crystal  case  theory  remark  Al 2p CLS vs. the same atom with the defect absent [eV]  initial-state contribution to the Al 2p core-level shift relative to the same atom without the defect [eV]  final-state component of the Al 2p CLS vs. the same atom in the defect-free cell [eV]
amorphous HfO₂ film on amorphous Al₂O₃  Al atom (bonded to 5 O at 1.78 to 1.98 Å; 6.4 Å from the defect's centre; 2.1 Å into the amorphous Al2O3 from the interface) at interstitial H (charge -1; 2.3 Å into the amorphous HfO2 from the interface) in a stack  PBEsol ΔSCF on HSE06 geometries  atoms' shifts narrowly missed their lab check; one small model of the interface; the frozen core made Al's shifts 12% off in test molecules  -0.11  -0.11  0.00